formula & space group & system & method & result \\
\hline
B2 TiRu & Pm-3m & - & TPSS & average DOS within approximately ±0.2 eV of the Fermi level 0.263 states/eV per atom; average band velocity magnitude at E$_F$ 6.831 10⁵ m/s \\
Pd2SiGe2 & R3m & - & optB88-vdW & average DOS within approximately ±0.2 eV of the Fermi level 0.336 states/eV per atom \\
orthorhombic LaZnGa & Imma & - & HSE06 & average DOS within approximately ±0.2 eV of the Fermi level 0.404 states/eV per atom \\
tetragonal Nb$_4$Al$_3$ & I4/mmm & (001) biaxial strain, ε = +1.5% & PBEsol & average DOS within approximately ±0.2 eV of the Fermi level 0.960 states/eV per atom; energy difference ΔE with respect to the unstrained lattice 5.618 meV per atom; mean in-plane stress (negative in compression) 3.820 GPa \\
orthorhombic Y$_2$Cu$_2$Cd & Immm & - & PBEsol & average DOS within approximately ±0.2 eV of the Fermi level 0.785 states/eV per atom \\
Pt4Cd3Al & I4/mmm & on the lattice of Pt4Zn3Al & r2SCAN & average DOS within approximately ±0.2 eV of the Fermi level 0.202 states/eV per atom; Voigt–Reuss–Hill shear modulus 101.4 GPa; VRH-averaged elastic modulus E 276.6 GPa; second-order elastic constant C$_{11}$ 438.2 GPa; second-order elastic constant C$_{12}$ 256.4 GPa; second-order elastic constant C$_{13}$ 307.7 GPa \\
hexagonal Mg$_3$PtGa$_3$Ge$_2$ & P$\bar{6}$2m & - & WC & average DOS within approximately ±0.2 eV of the Fermi level 0.172 states/eV per atom \\
tetragonal HfTiCu$_3$ & P4mm & - & LDA & average DOS within approximately ±0.2 eV of the Fermi level 0.540 states/eV per atom; spin polarisation in the vicinity of the Fermi level 0.86 %; largest local spin magnetic moment μ$_{spin}$ 0.237 μ_B \\
tetragonal Ni$_3$P$_2$ & P$\bar{4}$m2 & +3% axial strain along [100] at fixed cross-section & optB88-vdW & average DOS within approximately ±0.2 eV of the Fermi level 0.767 states/eV per atom \\
trigonal W$_2$HfS$_5$Te & P3m1 & - & vdW-DF-C09 & average DOS within approximately ±0.2 eV of the Fermi level 0.166 states/eV per atom \\
trigonal Ni$_2$Au & P$\bar{3}$m1 & same cell size and shape as Rh$_2$Au & LDA & average DOS within approximately ±0.2 eV of the Fermi level 1.801 states/eV per atom; average band velocity magnitude at E$_F$ 1.951 10⁵ m/s; spin polarisation in the vicinity of the Fermi level -76.76 %; largest local spin magnetic moment μ$_{spin}$ 0.692 μ_B \\
Mn2Co3NiAu2N & Fmm2 & - & vdW-DF-cx & average DOS within approximately ±0.2 eV of the Fermi level 0.840 states/eV per atom; spin polarisation in the vicinity of the Fermi level -33.19 %; largest local spin magnetic moment μ$_{spin}$ 3.073 μ_B \\
monoclinic RuPd$_3$Ge$_4$ & Pm & (001) biaxial strain, ε = +1% & LDA & average DOS within approximately ±0.2 eV of the Fermi level 0.390 states/eV per atom \\
hexagonal LuV$_2$ & P6/mmm & - & HSE12s & average DOS within approximately ±0.2 eV of the Fermi level 0.564 states/eV per atom; average band velocity magnitude at E$_F$ 4.289 10⁵ m/s \\
tetragonal FePd$_6$Sb & P4/mmm & - & PBEsol & average DOS within approximately ±0.2 eV of the Fermi level 0.702 states/eV per atom; spin polarisation in the vicinity of the Fermi level -44.82 %; largest local spin magnetic moment μ$_{spin}$ 3.345 μ_B \\
tetragonal Y$_3$NiAg$_2$ & P4/mmm & - & r2SCAN+rVV10 & average DOS within approximately ±0.2 eV of the Fermi level 0.732 states/eV per atom \\